Simulation summary

Crystal, Space group, Functional, net magnetic moment μ [Bohr magnetons per atom]
CdInPS, Pmn21, DFT-r2SCAN, 0.0
Ta2NbC2, C2/c, DFT-r2SCAN, 0.0